{"compound": "3-layer stack of α-In2Se3-type In2S3 (fourfold side down) in AbBcA BcCaB CaAbC stacking", "system": "sites labeled bottom to top, uppercase for anions and lowercase for cations", "method": "rev-vdW-DF2", "remark": "not checked against measurements; rough, as the gap is nearly or fully closed", "spacing between the facing atomic planes of layers 1 and 2 (from the bottom) [Å]": 2.854, "spacing between the facing atomic planes of layers 2 and 3 (from the bottom) [Å]": 2.851}
{"compound": "Rh(C2H4)2(O2C5H7) adsorbed on Zn-precovered Rh(111) at 15.9 Zn nm⁻²", "system": "1.57 nm² cell, acac: acetylacetonate", "method": "rev-vdW-DF2", "longest Rh-C bond length within the adsorbate [Å]": 2.13, "longest C-C bond length within the adsorbate [Å]": 1.51, "Rh-O bond length within the adsorbate [Å]": 2.04, "C-O bond length within the adsorbate [Å]": 1.28}
{"compound": "Pt/1T-PtS2 monolayer (single adatom)", "method": "transition-state theory on r²SCAN+rVV10", "remark": "this method missed its lab check on barriers", "rate per path of hopping in the easiest direction (25 °C) [s⁻¹]": 2.2e+09, "rate per path of hopping in the easiest direction (100 °C) [s⁻¹]": 8.7e+09, "rate per path of hopping in the easiest direction (250 °C) [s⁻¹]": 4.2e+10, "rate per path of hopping in the easiest direction (400 °C) [s⁻¹]": 1e+11}
{"compound": "the gas-phase insertion NbF5 + GeH2 → Nb(GeH2F)F4", "method": "transition-state theory with Eckart tunneling on r²SCAN-D4//ωB97X-D3(BJ)", "remark": "the same calculation in ωB97M-V missed its lab check on rates; in ωB97M-V at 300 °C it's limited by collisions, so only an upper bound; overstated, as the saddle lies below the reactants; may be far slower at low pressure", "log10 of the rate constant in cm³ molecule⁻¹ s⁻¹ (100 °C, high-pressure limit)": -9.5, "log10 of the rate constant in cm³ molecule⁻¹ s⁻¹ (200 °C, high-pressure limit)": -9.5, "log10 of the rate constant in cm³ molecule⁻¹ s⁻¹ (300 °C, high-pressure limit)": -9.4, "log10 of the rate constant in cm³ molecule⁻¹ s⁻¹ (400 °C, high-pressure limit)": -9.4}
{"compound": "monoclinic HfO2", "system": "pair made of carbon at the oxygen position and a vacancy on the oxygen sublattice, 3-fold Hf-coordinated O site (mean distance 2.08 Å) and 3-fold Hf-coordinated O site (mean distance 2.08 Å), total magnetic moment 1 μB for q = +3 and 0 μB for q = +2, metastable configuration for q = +2", "method": "r2SCAN", "remark": "it has rearranged away from the named sites; one charge is never the lowest (negative U); the host also self-traps holes; such barriers missed their lab check, and real ones can be far lower", "classical capture barrier from the configuration-coordinate curves (hole capture at charge +2) [eV]": 0.16, "Marcus capture barrier (hole capture at charge +2) [eV]": 0.22}
{"compound": "monoclinic ZrO2", "system": "pair made of magnesium at the zirconium position and yttrium at the zirconium position, most stable configuration of each charge state", "method": "r2SCAN", "remark": "not checked against measurements", "relaxation volume (charge -1, Fermi level at the valence band top) [Å³]": 7.9, "relaxation volume (charge -1, Fermi level at the conduction band bottom) [Å³]": 7.7, "slope of the formation energy with tensile biaxial strain in the (001) plane (charge -1, Fermi level at the valence band top) [meV/%]": -123, "slope of the formation energy with tensile strain under uniaxial stress along [100] (charge -1, Fermi level at the valence band top) [meV/%]": -141}
{"compound": "α-cristobalite SiO2(101) with 4.9 single silanols per nm²", "system": "etch step (*O)SiCl3 + HCl(g) → *OH + SiCl4(g) (HCl breaking the last Si-O back bond; once the site has reacted with 2 HCl), 1.63 nm² cell", "method": "HSE06-D3(BJ)//r²SCAN+rVV10", "remark": "r2SCAN+rVV10 missed its lab check on barriers", "activation barrier (from the adsorbed state) [eV]": 1.91, "transition-state energy (relative to the separated reactants) [eV]": 1.41, "reverse barrier (from the adsorbed products) [eV]": 1.33}
{"compound": "O vacancy with added Se near the amorphous Al2O3/amorphous InGaZnO4 interface", "system": "0.2 Å from interface 1 on the amorphous InGaZnO4 side", "method": "HSE06", "remark": "one site in one model; the passivant doesn't stay bonded at the defect; its depth differs with its charge", "net spin moment (charge state +3) [μB]": 1, "length of the Se atom's shortest bond, to O (charge state +3) [Å]": 1.800, "intrinsic atomic orbital (IAO) charge of the Se atom (charge state +3) [e]": 0.41, "largest Hirshfeld spin of one atom, on Se (charge state +3) [μB]": 0.56}